A two-dimensional crystal of Bi1 Br1 In1 P1 (two layers, turned 180°, Bi over In) was studied in r²SCAN+D3(BJ), where its computed energy gap equals 0.00 eV.
Within PET-OMat-S (machine-learned potential), Co2 Fe1 Mn1 Ni2 Pt2 (Pmmm) (2 + 2 superlattice) is found to have a mean atomic volume of 12.5 Å³/atom.
Within PBE, InGaAl2N4 (P2221) (2 + 2 superlattice) is found to have a calculated density of 5.047 g cm⁻³, an average nearest-neighbour interatomic distance of 1.952 angstrom, an a-axis lattice constant of 4.605 angstrom, a lattice constant b of 9.143 angstrom, a cell length c of 4.603 angstrom and an average distance from Ga to its 4 nearest neighbors of 2.003 angstrom.
Within PBE+D3(BJ), a two-dimensional crystal of Ga1 In1 S1 Se1 (two layers, turned 180°, S over Se) (remark: doubtful) is found to have an electron affinity of 4.01 eV.
VWSi2C4 (P3m1) (1 + 1 superlattice) was studied in PET-MAD-S 1.6 (machine-learned potential), where its Debye characteristic temperature from elastic data equals 598.7 K.
Mg3SSe2 (I-4m2) was studied in PET-OMat-S (machine-learned potential), where its C44 equals 23.18 GPa, its ω_max(Γ) of the simulation cell equals 342.6 1/cm, its Voigt-Reuss-Hill Poisson ratio ν_VRH equals 0.346, its vL (polycrystal) equals 4.960 km/s, its speed of sound (shear waves, polycrystal) equals 2.407 km/s and its Debye characteristic temperature from elastic data equals 273.1 K.
A two-dimensional crystal of cadmium chloride (two layers, parallel, Cl over Cl) was studied in HSE06@PBE, where its computed smallest direct gap equals 5.151 eV.
Within PBE, CuAu-ordered AlGaN₂ (1 + 1 superlattice) is found to have an electron effective mass of 0.23 mₑ.
potassium hexachlorotellurate (Fm3̄m) was studied in PBE (remark: doubtful: it includes the strain energy of another functional's geometry), where its formation enthalpy equals -1.22 eV per atom.
Br1 I1 K2 (C2/m) was studied in LDA, where its average distance from Br to its 6 nearest neighbors equals 3.229 angstrom.
Within PET-OMAD-S (machine-learned potential), Ge1 S2 Sn1 (Cmc2₁) is found to have a formation enthalpy of -0.37 eV per atom.
Within PBE+D3(BJ), a two-dimensional crystal of Mo1 Se1 Te1 (remark: doubtful) is found to have an ionization potential (IP) of 4.74 eV.
Within rVV10, a two-dimensional crystal of Ga1 In1 S2 (two layers, parallel, S over S) (remark: doubtful) is found to have an electron affinity of 5.01 eV.
Within LDA, a two-dimensional crystal of Ge1 S4 Sb2 (remark: doubtful) is found to have an ionization potential (IP) of 5.31 eV.
Br1 Cd1 H1 O1 (P6₃mc) was studied in PBE (remark: doubtful: it includes the strain energy of another functional's geometry), where its formation enthalpy equals -1.01 eV per atom.
Cl6 Te1 Tl2 (Fm3̄m) was studied in PBE (remark: doubtful: it includes the strain energy of another functional's geometry), where its formation enthalpy equals -0.77 eV per atom.